## Ba$_2$I$_3$Br (P$\bar{4}$m2, No. 115)
LAK results
remark: doubtful: it includes the strain energy of another functional's geometry
mixing energy relative to BaI$_2$ and BaBr$_2$ in the Fm$\bar{3}$m structure: 20.63 meV per atom